| formula | case | theory | remark | N 1s core-electron binding energy shift (ΔCEBE) referenced to N attached to 2 C and one Ti in gaseous Ti(N(CH3)2)4 after addition of the work function of the surface without adsorbates [eV] |
|---|---|---|---|---|
| bare Ru(0001) slab | N atom (in C4H12N2Ti; bonded to 2 C and Ti) of the adsorbed product of the step Ti(NMe2)3* → Ti(NMe2)2* + NMe2* (earlier: Ti(NMe2)4 dissociates at its bond to NMe2), coverage 0.99 per nm² | RPBE ΔSCF on r2SCAN+rVV10 geometries | not checked against measurements; the product may have lower forms; the hole is probably overscreened in this small cell | -0.16 |